{"formula": "L12 Ni3Fe", "sg": "Pm-3m", "case": "(111) surface, slab thickness = 8.1 Å", "xc": "DFT (PBEsol)", "density of states within about 0.2 eV of the Fermi level [states/eV per atom]": 0.850, "largest spin moment on one atom [μB]": 2.900}
{"formula": "Ga4TeSe3", "sg": "P3m1", "case": "Cl substituting for Se (site 2 of 3), 1 in 12", "xc": "r²SCAN+SOC", "remark": "doubtful: it includes the strain energy of another functional's geometry", "substitution energy [eV]": 0.99}